r2SCAN+rVV10 run on clean Rh(111) surface, surface Rh atom (bonded to H and 9 Rh; level with the adsorbate-free surface's top heavy atom; one of 2 alike) beside the adsorbed product of the step OMe* → H2C=O* + H* (earlier: OMe is adsorbed alone), coverage 1.01 per nm² (remark: the product may have lower forms) finished: internuclear distance of the rhodium-hydrogen bond = 1.86 angstrom, d_min(Rh–Rh) = 2.63 angstrom, longest Rh–Rh bond length = 2.72 angstrom